DFT results

compound, space group, case, functional, remark, result
In4SbN3, Pm-3m, -, SCAN+rVV10, -, D(E) averaged from about 0.2 eV below to about 0.2 eV above EF 0.413 states/eV per atom
Zn2SSe, I-42d, -, evGW0@PBEsol, -, calculated energy gap 2.90 eV
LaHgBiO, P4/nmm, -, HSE06 hybrid DFT, -, E_form -1.63 eV per atom
Sn5SeTe4, R-3m, -, SevenNet-0 (machine-learned potential), -, E_form -0.35 eV per atom
YTiRh2, P4/mmm, -, DFT (PBEsol), -, "product of resistivity and electron mean free path, averaged over directions 11.10 10⁻¹⁶ Ω m²; (ρλ)_ab 12.37 10⁻¹⁶ Ω m²; c-axis resistivity–mean free path product 9.210 10⁻¹⁶ Ω m²; Poisson's ratio (Voigt–Reuss–Hill average) 0.359; isotropic aggregate VP 5.048 km/s; transverse wave speed cT in a polycrystalline solid 2.367 km/s"
LiCaRuGa3, R3m, +0.75% biaxial strain in the (0001) plane, HSE06 hybrid DFT, without LO-TO splitting, highest optical phonon frequency at Γ 365 cm^-1
SrZnC2O6, R-3, -, DFT (PBEsol), -, εs 11.9
MnCo2Pb, Fm-3m, -, PET-OMat-S (machine-learned potential), -, isotropic aggregate VP 4.427 km/s; transverse wave speed cT in a polycrystalline solid 2.329 km/s; elastic Debye temperature θD 320.7 K
SrLaLiSSe2, Cmcm, -, DFT (PBEsol), -, εs 15.1
ScPt2Al, P63/mmc, -, r2SCAN meta-GGA, -, basal-plane ρe-ph at 300 K 21.96 μΩ·cm; c-axis resistivity due to electron-phonon scattering at 300 K 38.26 μΩ·cm; electron-phonon coupling constant λ 0.540; conduction-electron mean free path at 300 K 5.833 nm
Y6C3Se2S, C2/m, at 4.5 GPa, vdW-DF3-opt1, -, D(E) averaged from about 0.4 eV below to about 0.4 eV above EF 0.152 states/eV per atom
Ir7Rh, Fm-3m, -, MS2, -, E_form -0.01 eV per atom
AlTe, I4/mcm, -, HISS, -, volume per atom 28.3 A^3/atom
MgYAg2Si2, P-3m1, -, DFT (PBEsol), -, volume per atom 18.2 A^3/atom
SrAlSiO4F, C2/c, -, r²SCAN+D3(BJ)-ATM, -, calculated energy gap 5.94 eV
Fr2AuScBr2Cl4, I4/mmm, -, r²SCAN+SOC, -, orientationally averaged effective hole mass (harmonic average) 1.065 m_0